Computed values

We ran HISS on Co on Mg's site in MgO (Fm-3m) (net spin 1 μB at charge +2 and 0 μB at charge +1) (remark: the spin is unsure; such values missed their lab check) and found that its photon energy of vertical emission on electron capture at charge +2, if radiative is 6.12 eV and its vertical hole photoionization energy of the defect in charge state +2 is 1.69 eV. When a near-interface H-decorated C_Si defect in the polar-face SiO<sub>2</sub>/4H-SiC stack (d = 1.4 Å into 4H-SiC, interface 2: SiO<sub>2</sub>/C-face 4H-SiC(000-1)) is calculated with hybrid DFT (HSE06) (remark: one site in one model; not checked against measurements), the detachment energy of hydrogen as a free atom, with the charge state staying at +1 is 3.39 eV, the detachment energy of hydrogen as a free atom, with the charge state staying at 0 is 1.72 eV, the detachment energy of hydrogen as a free atom, with the charge state staying at -1 is 2.54 eV, the energy cost of removing the bound H as a free atom with E<sub>F</sub> at mid-gap of 4H-SiC is 1.76 eV and the energy gain on capture of a neutral H atom from vacuum (Fermi level at the 4H-SiC conduction-band minimum, positive if exothermic) is 2.04 eV. When an O atom (bonded to 1 In and 2 Ga at 1.79 to 2.10 Å) in In-Ga-O in the amorphous phase (In:Ga at. ratio 1:5) (sample 6, generated by quenching, no defect introduced) is calculated with HSE06 on r2SCAN geometries (remark: such values missed their lab check; a learned potential made the glass), the C_Q(¹⁷O) is 4.99 MHz. We ran rev-vdW-DF2 on loss of Cl from RhCl(CO)<sub>2</sub>* giving Rh(CO)<sub>2</sub>* + Cl* on Si-terminated MnP-type RhSi(011), axes b < a < c, pre-dosed with 12.6 Si per nm² (slab cell with a surface area of 1.58 nm²) (remark: this method missed its lab check on clean surfaces' barriers; the saddle has no imaginary mode on a rigid slab; the search may have missed a lower arrangement of the layer; the saddle is mainly another motion than the bond's breaking) and found that its transition-state energy relative to the gas-phase reactant is -2.91 eV and its ΔE<sub>TS</sub> relative to the clean surface (gas-phase reference for both) is 0.44 eV. We ran ωB97M-V/SMD//B3LYP-D4 with 12 explicit outer waters on aqueous [Cr(C2H6NO)(H2O)4]²⁺ (octahedral, quartet, ligand bound by 1 alcohol O and 1 amine N; ligand, in any protonation state: ethanolamine) and found that its total charge on the outer waters from IAO population analysis is 0.51 e. We ran hybrid DFT (HSE06) on the Sc<sub>Ga</sub>–V<sub>N</sub> complex in wurtzite gallium mononitride (charge +2, spin 1/2, about Cs symmetry, nucleus: Sc with 3 N at 2.02 to 2.05 Å, part of the defect and with the most spin) and found that its ∫(ρ↑ − ρ↓) dV over the atom's Voronoi cell is 0.205 electrons, its atomic s spin population ρ<sub>s</sub> (PAW sphere) is 0.014 electrons, its p-orbital spin population in the atom's PAW sphere is 0.020 electrons and its atomic d spin population ρ<sub>d</sub> (PAW sphere) is 0.058 electrons. When interstitial Be at the core of the 90° Shockley partial dislocation with As core atoms in gallium monoarsenide (GaAs) (F-43m, #216) (Burgers vector 1/6⟨112⟩, line along ⟨110⟩, glide plane (111), core structure: glide set, with the double-period reconstruction, one defect per 16.0 Å of line) is calculated with HSE06 on r2SCAN geometries (remark: not checked against measurements; includes the potential of a charged line, which depends on the cell), the charge transition level ε(0/-2) at the dislocation core, relative to the bulk VBM is 0.52 eV and the charge transition level ε(-2/-3) at the dislocation core, relative to the bulk VBM is 1.02 eV. We ran DFT (r2SCAN) on an O atom (bonded to 1 In and 2 Zn; to 1 In, 1 Ga and 2 Zn without the defect; 2.81 Å from the defect) at an O vacancy holding one H (charge -1; as H on metal; the missing O was bonded to 1 In, 1 Ga and 1 Zn; nearest metals Ga at 1.8 Å, Zn at 2.5 Å, In at 2.6 Å, Zn at 3.0 Å and In at 3.5 Å) in a-InGaZnO (In:Ga:Zn = 4:2:3) (remark: not checked against measurements; a learned potential made the glass; it may ionize in a larger cell; metals trap two of the electrons, and in HSE06 such forms are almost never as stable as charge +1; without the cell's charged background, about 0.2 eV higher per unit of positive charge; with the core hole its sign may differ) and found that its O 1s BE shift (initial state only) vs. mean O BE of the defect-free film is -0.51 eV and its initial-state contribution to the O 1s binding energy shift, referenced to the same atom with no defect present is 0.06 eV.